When the reaction CH3CH* + O* → CH3C* + OH* on Mo(111) is calculated with harmonic transition-state theory on RPBE//rev-vdW-DF2, the lg(kf/s⁻¹) at 200 °C, site-normalised, unit coverages is 4.6, the lg(kf/s⁻¹) at 300 °C, site-normalised, unit coverages is 6.0, the lg(kf/s⁻¹) at 400 °C, site-normalised, unit coverages is 6.9 and the common logarithm of the rate constant of the back reaction in s⁻¹ per site, at 300 °C and unit coverages is 6.5.
We ran harmonic transition-state theory on RPBE//rev-vdW-DF2 on the surface reaction Ir(CH₂CHCH₂)(CO)_ads → Ir(CO)_ads + CH₂CHCH₂_ads over Ir(211) and found that its decadic logarithm of the forward rate coefficient in s⁻¹ at 200 °C is 11.1, its decadic logarithm of the forward rate coefficient in s⁻¹ at 300 °C is 11.3, its decadic logarithm of the forward rate coefficient in s⁻¹ at 400 °C is 11.5 and its common logarithm of the rate constant of the back reaction in s⁻¹ per site, at 300 °C and unit coverages is 6.8.